Calculated properties

DFT (r2SCAN) gives orthorhombic Co2Sb2TaY (Pmn21) a c-axis hole effective mass of 1.9 m_e, a mh* (∥ a) of 2.2 m_e and a hole effective mass along the b axis of 5.9 m_e.
r2SCAN+rVV10 gives monoclinic AgInSTe (Cc) a hole effective mass at 3° from the c* axis of 0.32 m_e, a hole mass 3° off the a-axis of 0.87 m_e and a hole effective mass along the b axis of 0.88 m_e.
r2SCAN+rVV10 gives rhombohedral Ho3K3S8U (R-3m) an effective mass of holes in the a–b plane of 15 m_e.
DFT (r2SCAN) gives orthorhombic IO9SmV2 (Pbcm) a hole effective mass along the b axis of 2.6 m_e, a c-axis hole effective mass of 12 m_e and a mh* (∥ a) of 14 m_e.
r2SCAN+rVV10 predicts that IrPSeS3 (C2/m) has a hole effective mass along the b axis of 0.62 m_e, a hole mass 8° off the a-axis of 1.5 m_e and a hole effective mass at 8° from the c* axis of 4.5 m_e.
r2SCAN+U gives orthorhombic FeKNa2O3 (Pnma) a c-axis hole effective mass of 5.8 m_e, a hole effective mass along the b axis of 11 m_e and a mh* (∥ a) of 15 m_e.
r2SCAN+U+rVV10 gives rhombohedral Br8K3MnTl3 (R-3m) an effective mass of holes in the a–b plane of 2.2 m_e and a c-axis hole effective mass of 0.59 m_e.
r2SCAN+rVV10 gives triclinic CuC5NH5Cl3 (P-1) a hole effective mass at 7° from the c axis of 18 m_e and a hole effective mass at 6° from the normal to the bc plane of 26 m_e.
DFT (r2SCAN) predicts that monoclinic Ca5N6Sn2 (C2/m) has a hole mass 2° off the a-axis of 1.4 m_e, a hole effective mass along the b axis of 8.7 m_e and a hole effective mass at 2° from the c* axis of 19 m_e.
r2SCAN+rVV10 predicts that hexagonal BiK4Na2Sb (P-6m2) has an effective mass of holes in the a–b plane of 1.3 m_e and a c-axis hole effective mass of 26 m_e.
r2SCAN+U gives hexagonal BaCF2MnO3 (P63/m) an effective mass of holes in the a–b plane of 33 m_e.
DFT (r2SCAN) gives ScVIr2Sb2 (Pmn21) a mh* (∥ a) of 0.42 m_e and a c-axis hole effective mass of 0.92 m_e.
DFT (r2SCAN) predicts that tetragonal Be2La2O7Si (P-421m) has an effective mass of holes in the a–b plane of 2.9 m_e and a c-axis hole effective mass of 2.6 m_e.
DFT (r2SCAN) predicts that trigonal LiNaSe4Ta2 (P-3m1) has an effective mass of holes in the a–b plane of 0.75 m_e and a c-axis hole effective mass of 0.59 m_e.
r2SCAN+rVV10 gives rhombohedral MnPS3 (R-3) an effective mass of holes in the a–b plane of 3.2 m_e and a c-axis hole effective mass of 7.1 m_e.
r2SCAN+rVV10 predicts that monoclinic CaNpS4Tl2 (P2/m) has a hole effective mass at 9° from the c* axis of 0.35 m_e, a hole effective mass along the b axis of 0.75 m_e and a hole mass 9° off the a-axis of 1.1 m_e.
DFT (r2SCAN) gives Ni2In-type CaH2 an effective mass of holes in the a–b plane of 0.19 m_e and a c-axis hole effective mass of 2.8 m_e.
DFT (r2SCAN) predicts that monoclinic CsKO5Rb2Sb2 (Cm) has a hole effective mass along a direction 9° from [10−1] of 2.3 m_e, a hole effective mass along a direction 5° from [101] of 4.4 m_e and a hole effective mass along the b axis of 9.7 m_e.
DFT (r2SCAN) gives rhombohedral F6Na3Tl (R-3) an effective mass of holes in the a–b plane of 30 m_e and a c-axis hole effective mass of 6.8 m_e.
r2SCAN+rVV10 gives monoclinic Cu2HgSe2SiTe2 (C2) a hole effective mass at 21° from the c* axis of 0.15 m_e, a hole effective mass along the b axis of 0.48 m_e and a hole mass 21° off the a-axis of 2.2 m_e.
DFT (r2SCAN) predicts that orthorhombic Mg2PSe (Cmmm) has a c-axis hole effective mass of 0.46 m_e, a mh* (∥ a) of 0.96 m_e and a hole effective mass along the b axis of 7.0 m_e.
r2SCAN+U predicts that monoclinic FrHMnO10P3 (C2) has a hole effective mass along the b axis of 3.5 m_e and a mh* (∥ a) of 3.5 m_e.
DFT (r2SCAN) predicts that monoclinic N3WY (C2/m) has a hole effective mass along a direction 26° from [10−1] of 1.4 m_e, a hole effective mass along the b axis of 1.8 m_e and a hole effective mass along a direction 18° from [101] of 2.0 m_e.
r2SCAN+rVV10 predicts that C2H6O2 (P212121) has a mh* (∥ a) of 4.6 m_e, a hole effective mass along the b axis of 14 m_e and a c-axis hole effective mass of 16 m_e.
DFT (r2SCAN) predicts that tetragonal Ag2LiS4V (I-42m) has an effective mass of holes in the a–b plane of 1.2 m_e and a c-axis hole effective mass of 47 m_e.
r2SCAN+rVV10 predicts that Cs2SnBr5Cl (I4mm) has an effective mass of holes in the a–b plane of 0.96 m_e.
DFT (r2SCAN) predicts that triclinic BiCaO6SrY (P-1) has a hole effective mass along a direction 19° from [1−10] of 2.5 m_e, a hole effective mass at 19° from the c* axis of 4.0 m_e and a hole effective mass along a direction 3° from [110] of 15 m_e.
r2SCAN+rVV10 gives monoclinic HNSi2Sr6 (P21/c) a hole mass 5° off the a-axis of 0.75 m_e, a hole effective mass along the b axis of 0.77 m_e and a hole effective mass at 5° from the c* axis of 0.90 m_e.
DFT (r2SCAN) gives triclinic AuHgO2 (P-1) a hole effective mass along a direction 8° from [01−1] of 0.73 m_e, a hole effective mass along a direction 27° from [110] of 1.3 m_e and a hole effective mass along a direction 13° from [1−1−1] of 1.8 m_e.
DFT (r2SCAN) gives triclinic NpO8Pr2Rh (P-1) an effective hole mass at 12 degrees from the direction perpendicular to the a–c plane of 2.5 m_e, a hole effective mass along a direction 17° from [101] of 6.5 m_e and a hole effective mass along a direction 11° from [10−1] of 20 m_e.
DFT (r2SCAN) gives TlOs(PO4)2 (P-3) an effective mass of holes in the a–b plane of 3.6 m_e.
r2SCAN+rVV10 predicts that monoclinic Ba2CeNaS4 (P2/m) has a hole effective mass along the b axis of 39 m_e.